Calculated properties

Task: estimate the r²SCAN on HSE06 geometries result for the (Cu_i + Sn_Si) complex in alpha-quartz silica (charge 0, spin 1/2, about C1 symmetry, nucleus: O with 1 Si at 1.59 Å and 1 Sn at 1.97 Å, 1.97 Å from the atom with the most spin) (remark: this charge is never the stable one).
Answer: quadrupole coupling eQVzz/h of ¹⁷O -4.06 MHz and net spin on the atom (in its Voronoi cell) 0.141 electrons

Task: estimate the PBEsol result for the band of the bend of CH bonded to two C and Ir (mixed with the C-C stretch of CH bonded to two C and Ir; the 4th highest in wavenumber of 5 such; 4 modes per cell) at the reacting site before the step C5H5* + H* → CpH (earlier: CpH dissociates at a bond to H) on bare Ir(111) (1.0 nm² cell) (remark: such values missed their lab check in r2SCAN+rVV10).
Answer: harmonic wavenumber (intensity-weighted mean) 918 cm-1